With GGA-PBE, we obtain for orthorhombic Rh3Ir in Pnnm a net magnetic moment of 0.0 μB per atom. Calculations on orthorhombic Sr3Rh8B6 in Fmmm with r²SCAN yield a formation energy of -0.6 eV per atom.